[PBEsol ΔSCF on r2SCAN+rVV10 geometries] monoclinic HfO2(001) hydroxylated to 7.6 bridged OH groups/nm², Cl atom (in Cl4Ta; bonded to Ta; accepting an H bond from O) of the adsorbed product of the step O-H* + TaCl5 → O-TaCl4* + HCl, coverage 0.95 × 10¹⁴ cm⁻² (remark: not checked against measurements; the product may have lower forms): Cl 2p3/2 CLS relative to gas-phase TaCl5 (Cl bonded to Ta, averaged over 5 atoms) = -2.74 eV
[r²SCAN] (Sc, V)-codoped t-Hf0.5Zr0.5O2 (P42/nmc) with dopants on 9.38% and 9.38% of cation sites, respectively, zero stress, one Hf13Zr13Sc3V3O64 special quasirandom structure (SQS) (remark: not checked against measurements): shortest lattice parameter of the pseudocubic cell = 5.041 angstrom, length of the middle pseudocubic axis = 5.090 angstrom, length of the longest pseudocubic cell edge = 5.221 angstrom
[DD-r2SCAN] cubic Sc2O3 (space group Ia-3, No. 206), oxygen vacancy, spin magnetic moments of 0 and 1 μB in charge states 0 and -1, respectively (remark: such values missed their lab check): Franck–Condon shift d_FC in charge state 0, from the geometry of charge state -1 = 0.85 eV, Huang–Rhys factor S for relaxation in charge state 0 from the geometry of charge state -1 = 15, effective phonon energy ħΩ in charge state 0, along the 0/-1 configuration coordinate = 46 meV, Franck–Condon shift d_FC in charge state -1, from the geometry of charge state 0 = 0.72 eV, Huang–Rhys factor S for relaxation in charge state -1 from the geometry of charge state 0 = 14, effective phonon energy ħΩ in charge state -1, along the 0/-1 configuration coordinate = 42 meV
[LC-ωPBE-D3(BJ)/SMD//B3LYP-D4] aqueous-phase silicon–nitrogen bond hydrolysis assisted by NH3 in silicon nitride modeled as the Si(NH2)2(OH)-N(SiH3)2 cluster, associative alternative to the lowest reaction path identified, at 1 M etchant with 3 more explicit waters (remark: this method missed its lab check; ωB97M-V's Si-N barriers are far below those from measured etch rates): effective activation Gibbs energy at 25 °C (maximum rise above the lowest preceding minimum, reactants included) = 96.6 kJ mol⁻¹